{"formula": "SrRhGeN", "sg": "P4/nmm", "case": "(100) surface, ending in SrRhGeN over SrRhGeN", "xc": "r²SCAN", "tensile surface stress τ averaged over in-plane directions [N/m]": 1.2}
{"formula": "SrCd2Sb2", "sg": "P-3m1, trigonal", "case": "(10-12) surface, outermost layer Sb, subsurface Cd", "xc": "r2SCAN+rVV10", "tensile surface stress τ averaged over in-plane directions [N/m]": 0.1}
{"formula": "Ag2SiS3", "sg": "P21/c", "case": "(100) surface, ending in Ag over S", "xc": "r²SCAN", "tensile surface stress τ averaged over in-plane directions [N/m]": -0.3}
{"formula": "LaCu13", "sg": "Fm-3c, cubic", "case": "(100) surface, outermost layer a half layer of La, subsurface 2 Cu", "xc": "r²SCAN", "tensile surface stress τ averaged over in-plane directions [N/m]": 0.9}
{"formula": "wurtz-stannite Ag2CdGeS4", "case": "(010) surface, outermost layer Ag2S2, subsurface GeS", "xc": "r²SCAN", "tensile surface stress τ averaged over in-plane directions [N/m]": 0.1}
{"formula": "Ta12O29", "sg": "C2/m", "case": "(100) surface, ending in half a plane of O over Ta, O (out of TaO), half a plane of O, Ta (out of TaO), O, O, half a plane of O and Ta", "xc": "r²SCAN", "tensile surface stress τ averaged over in-plane directions [N/m]": 6.3}
{"formula": "In2Sn3S7", "sg": "P21/m", "case": "(102) surface, ending in S over S and InSnS2", "xc": "r²SCAN", "tensile surface stress τ averaged over in-plane directions [N/m]": 0.1}
{"formula": "Ca2AgSi3", "sg": "Fmmm, orthorhombic", "case": "(111) surface, outermost layer 2 Si, subsurface 2 Ca", "xc": "r²SCAN", "tensile surface stress τ averaged over in-plane directions [N/m]": 0.8}
{"formula": "CaFeO3", "sg": "P21/c", "case": "(10-1) surface, ending in 2 O over O", "xc": "r²SCAN", "tensile surface stress τ averaged over in-plane directions [N/m]": 1.9}
{"formula": "L21 Au2HfIn", "case": "(111) surface, outermost layer a half layer of In, subsurface Au", "xc": "r²SCAN", "tensile surface stress τ averaged over in-plane directions [N/m]": 2.5}
{"formula": "Y3Co3Al", "sg": "Cmcm", "case": "(100) surface, ending in Y3Co3Al over Y3Co3Al", "xc": "r²SCAN", "tensile surface stress τ averaged over in-plane directions [N/m]": 1.1}
{"formula": "K2SeBr6", "sg": "P4/mnc, tetragonal", "case": "(101) surface, outermost layer Br, subsurface KBr", "xc": "r2SCAN+rVV10", "tensile surface stress τ averaged over in-plane directions [N/m]": 0.0}